First-principles data

| Formula | Case | Functional | Remark | Result |
|---|---|---|---|---|
| clean (0001) surface of ruthenium | band of the antisymmetric Ru-N stretch of NH2 bonded to two Ru (one mode per cell) at the reacting site before the step NH2* → NH* + H* (earlier: NH2 is adsorbed alone), cell area 1.0 nm² | GGA-PBEsol | - | mean length of the stretching bonds 2.091 Å |
| α-cristobalite SiO2(101) surface with 4.9 single silanol groups per nm² | band of the Si-O stretch of O bonded to Hf and Si (mixed with the Hf-O stretch of O bonded to Hf and Si; one mode per cell) at the reacting site before the step O-HfBr3* + NH3 → O-HfBr2(NH2)* + HBr (earlier: HfBr4 binds at O-H and loses Br as HBr), cell area 1.6 nm² | rev-vdW-DF2 | - | mean length of the stretching bonds 1.632 Å |
| hydroxylated monoclinic ZrO2(001) (bridging OH density 7.5 nm⁻²) | band of the Mo-O stretch of O bonded to Mo (one mode per cell) at the reacting site after the step O-H* + MoO2Cl2 → O-MoO2Cl* + HCl, cell area 1.1 nm² | GGA-PBEsol | the product may have lower forms | mean length of the stretching bonds 1.695 Å |
| clean (111) surface of iridium | band of the C-C stretch of CH3 bonded to C (mixed with the bend of CH bonded to two C and Ru; one mode per cell) at the reacting site after the step Ru(EtCp)2 → C14H17Ru* + H* (Ru(EtCp)2 dissociates at a C-H bond of an ethyl's CH3), cell area 1.0 nm² | GGA-PBEsol | the product may have lower forms | mean length of the stretching bonds 1.526 Å |
| β-phase Si3N4 (0001) surface with areal densities of 6.0 NH2/nm² and 6.0 NH/nm² | band of the N-H stretch of hydrogen-bonded NH2 bonded to Si (the higher in wavenumber of 2 such; one mode per cell) at the reacting site before the step N-H* + N-Hf(NH2)3* → (N)2Hf(NH2)2* + NH3 (earlier: HfCl4 binds at N-H and loses Cl as HCl, then NH3 replaces the grafted group's Cl with NH2, releasing HCl (three times)), cell area 1.5 nm² | rev-vdW-DF2 | - | mean length of the stretching bonds 1.034 Å |
| amorphous InGaZnO4 surface with 6.9 OH groups per nm² | band of the O-H stretch of hydrogen-bonded OH bonded to In and Zn (one mode per cell) at the reacting site before the step O-H* + O-SiH2(NHtBu)* → (O)2SiH2* + tBuNH2 (earlier: SiH2(NHtBu)2 binds at O-H and loses NHtBu as tBuNH2), cell area 1.2 nm² | GGA-PBEsol | one small patch, and a learned potential made the glass | mean length of the stretching bonds 0.987 Å |
| otherwise H-terminated Si(001)-2×1 | band of the symmetric Ge-H stretch of GeH3 bonded to Sn (one mode per cell) at the reacting site after the step Ge2H6(g) → GeH3* + GeH3* (at the two atoms of one dimer (bare Si and bare Sn)), cell area 2.4 nm² | r2SCAN+rVV10 | the product may have lower forms | mean length of the stretching bonds 1.529 Å; Cartesian force constant between the bond's two atoms (along the bond) 15.8 eV/Å² |
| clean (110) surface of tantalum | band of the symmetric Ta-C stretch of CH bonded to two C and two Ta (mixed with the skeletal bend at CH bonded to two C and two Ta; the higher in wavenumber of 2 such; one mode per cell) at the reacting site after the step RuCp2 → Ru(C5H5)* + C5H5*, cell area 1.2 nm² | GGA-PBEsol | the product may have lower forms | mean length of the stretching bonds 2.355 Å |
| clean (111) surface of rhodium | band of the antisymmetric C-H stretch of CH3 bonded to N (2 modes per cell) at the reacting site after the step SiMe3(NMe2) → SiMe3* + NMe2*, cell area 1.0 nm² | rev-vdW-DF2 | the product may have lower forms | mean length of the stretching bonds 1.106 Å |
| hydroxylated α-Al2O3(0001) with a bridging OH density of 15.3 nm⁻² | band of the O-H stretch of hydrogen-bonded OH bonded to two Al (3 modes per cell) at the reacting site after the step O-H* + SiCl4 → O-SiCl3* + HCl, cell area 1.4 nm² | rev-vdW-DF2 | the product may have lower forms | mean length of the stretching bonds 0.971 Å |
| clean (110) surface of molybdenum | band of the C-C stretch of CH3 bonded to C (one mode per cell) at the reacting site before the step Et* + H* → C2H6 (earlier: C2H6 dissociates at a bond to H), cell area 1.1 nm² | GGA-PBEsol | - | mean length of the stretching bonds 1.511 Å |